Simulation summary

TiTaNbCo9 (space group P4mm), (110) in-plane biaxial strain of +1.5% / MACE-MPA-0 (machine-learned potential) / volume per atom: 12.3 Å³ per atom